First-principles data

We ran HSE06-D3(BJ)//r2SCAN+rVV10 with a CCSD(T) cluster correction on the etch step (*Si)2SiCl2 + Cl(g) → (*Si)SiCl3 + *Si• (Cl• breaking the Si-Si back bond; once the site has reacted with 1 Cl2) on Si(111) capped by a monolayer of Cl, one on each topmost Si (surface area of 1.15 nm² per cell) (remark: this method missed its lab check on barriers; an adsorbed atom starts beneath the surface; includes the strain of a crowded layer; semilocal DFT tends to lower or remove radicals' barriers; without the halogen atom's spin-orbit coupling) and found that its TS energy relative to separated reactants is 0.56 eV.
When the etch step (*O)2SiF2 + HF(g) + NH3(g) → (*O)SiF3 + *OH + NH3(g) (HF breaking the Si-O back bond, with NH3 as the proton's relay; once the site has reacted with 1 HF) on α-quartz SiO2(10-10) with 7.6 vicinal silanols per nm² (1.31 nm² cell) is calculated with r2SCAN+rVV10 (remark: this method missed its lab check on barriers; a lower path may exist), the barrier height relative to the separated reactants is -0.76 eV and the reverse barrier from an intermediate is 0.14 eV.
We ran HSE06-D3(BJ)//r2SCAN+rVV10 with a ωB97M-V cluster correction on the etch step (*Ge)2(*GeH)Ge(OH) + HBr(g) → (*Ge)2(*GeH)GeBr + H2O(g) (HBr replacing OH) on OH/H-terminated Ge(100)-(2×1) (one of each per dimer, all OH on one side of the row) (at the Ge initially bonded to O at 1.80 Å and to Ge at 2.44, 2.45 and 2.52 Å, breaking its 1.80 Å bond, 1.28 nm² cell) (remark: r2SCAN+rVV10 missed its lab check on barriers; a higher saddle may lie on the way; the saddle covers only a later part of the step) and found that its barrier height relative to the separated reactants is -0.67 eV and its effective activation energy E_a,eff (largest rise from any state to any subsequent state, desorption included) is 0.57 eV.
We ran rev-vdW-DF2 on r2SCAN+rVV10 geometries on the reaction Se-Se + H2S → Se-SH + H-Se of one molecule with one Se-Se bond in amorphous GeSe2 (at one 2.35 Å bond picked as typical, with the attacked Se bonded to 1 Se and 1 Ge, and the leaving Se to 1 Se and 1 Ge at an angle of 94° to the bond) (remark: barely checked against measurements; a learned potential made the glass; probably about 0.2 eV too low, to judge by coupled cluster on molecules; the highest of 2 saddles; leaves out any barrier to the bond's final parting; a higher saddle may lie on the way) and found that its E_TS (vs. free gas + empty glass) is 0.90 eV and its E_a (from the molecule's lowest state next to the bond) is 1.27 eV.
When the reaction Si-C + HCl → Si-Cl + H-C of one molecule with one Si-C bond in hydrogenated amorphous silicon carbide (SiC:H) with 42% H (modelled as Si40C44H60) (at one 1.95 Å bond picked as typical, with the attacked Si bonded to 1 H and 3 C, and the leaving C to 4 Si at angles of 108°, 109° and 110° to the bond) is calculated with PBE0-D3(BJ) on r2SCAN+rVV10 geometries (remark: barely checked against measurements; the glass is a bond-switching model; probably about 0.2 eV too low, to judge by coupled cluster on molecules; the highest of 2 saddles; a higher saddle may lie on the way), the E_TS (vs. free gas + empty glass) is 2.81 eV and the E_a (from the molecule's lowest state next to the bond) is 2.20 eV.
When the reaction Si-N + CH3OH → Si-OCH3 + H-N of one molecule with one Si-N bond in Si₄₀O₄₀N₁₈C₁₀H₁₄ model of amorphous SiOCN with 11 at.% hydrogen (attack on Si bonded to 1 O and 3 N, at one 1.74 Å bond chosen for a low-energy TS, the leaving N linking 3 Si with angles of 110° and 115° to that bond) is calculated with rev-vdW-DF2 on r2SCAN+rVV10 geometries (remark: barely checked against measurements; the glass is a bond-switching model; probably about 0.2 eV too low, to judge by coupled cluster on molecules; the attacked bond doesn't fully break), the E_TS (vs. free gas + empty glass) is 0.05 eV and the E_a (from the molecule's lowest state next to the bond) is 0.80 eV.
When the reaction Mg-O + HF → Mg-F + H-O of one molecule with one Mg-O bond in amorphous MgAl2O4 (at one 2.01 Å bond picked for a low transition state, with the attacked Mg bonded to 5 O, and the leaving O to 2 Al and 1 Mg at angles of 98° and 151° to the bond) is calculated with PBE0-D3(BJ) on r2SCAN+rVV10 geometries (remark: barely checked against measurements; a learned potential made the glass; probably about 0.2 eV too low, to judge by coupled cluster on molecules; the search is unsure in glasses with a metal; the attacked bond doesn't fully break), the E_TS (vs. free gas + empty glass) is -0.36 eV.
We ran PBE0-D3(BJ) on r2SCAN+rVV10 geometries on the reaction Zn-O + H2 → Zn-H + H-O of one molecule with one Zn-O bond in amorphous InGaZnO4 (at one 2.06 Å bond picked as typical, with the attacked Zn bonded to 5 O, and the leaving O to 2 Zn and 2 In at angles of 84°, 115° and 138° to the bond) (remark: barely checked against measurements; a learned potential made the glass; probably about 0.2 eV too low, to judge by coupled cluster on molecules; the search is unsure in glasses with a metal; reducing the cations instead may be far more favourable) and found that its E_TS (vs. free gas + empty glass) is 1.48 eV and its E_a (from the molecule's lowest state next to the bond) is 0.98 eV.
We ran RPBE//r2SCAN+rVV10 on the etch step (*N)SiF3 + HCl(g) → *NH + SiClF3(g) (HCl breaking the last Si-N back bond; once the site has reacted with 2 HF) on β-Si3N4(0001) with 6.0 OH and 6.0 NH per nm² (1.50 nm² cell) (remark: r2SCAN+rVV10 missed its lab check on barriers; a higher saddle may lie on the way; the reference surface relaxed to a lower form; the surface is metastable, as it has a lower form) and found that its barrier height relative to the separated reactants is 1.21 eV and its reverse barrier height measured from the adsorbed product state is 1.78 eV.
We ran PBE0-D3(BJ) on r2SCAN+rVV10 geometries on the reaction Al-O + HBr → Al-Br + H-O of one molecule with one Al-O bond in amorphous phase of Al₃O₃N (avg. over 2 typical bond sites) (remark: barely checked against measurements; a learned potential made the glass; probably about 0.2 eV too low, to judge by coupled cluster on molecules; the search is unsure in glasses with a metal; many such bonds gave no path; the molecule may have easier ways to react; at some sites the attacked bond doesn't fully break) and found that its E_TS (vs. free gas + empty glass) is 4.15 eV.
When the reaction Hf-O + H2 → Hf-H + H-O of one molecule with one Hf-O bond in amorphous phase of HfAl₂O₅ (one typical reaction site, bond length 2.11 Å, first shell of the attacked Hf: 7 O, of the leaving O: 2 Al and 1 Hf at 100° and 101° to the bond) is calculated with rev-vdW-DF2 on r2SCAN+rVV10 geometries (remark: barely checked against measurements; a learned potential made the glass; other bonds change too; probably about 0.2 eV too low, to judge by coupled cluster on molecules; the search is unsure in glasses with a metal; the attacked bond doesn't fully break), the E_TS (vs. free gas + empty glass) is 2.59 eV and the E_a (from the molecule's lowest state next to the bond) is 1.75 eV.
We ran PBE0-D3(BJ) on r2SCAN+rVV10 geometries on the reaction La-O + H2 → La-H + H-O of one molecule with one La-O bond in amorphous phase of La₂Si₂O₇ (minimum encountered when sampling such bonds) (remark: barely checked against measurements; a learned potential made the glass; probably about 0.2 eV too low, to judge by coupled cluster on molecules; the search is unsure in glasses with a metal; the attacked bond doesn't fully break) and found that its E_TS (vs. free gas + empty glass) is 0.33 eV.